DFT results

CrTiSi3C5 in #156, +0.5% biaxial strain parallel to (0001) | CHGNet 0.3.0 (machine-learned potential) | E_strain 0.305 meV/atom | half-trace of the in-plane stress tensor (compression negative) 1.047 GPa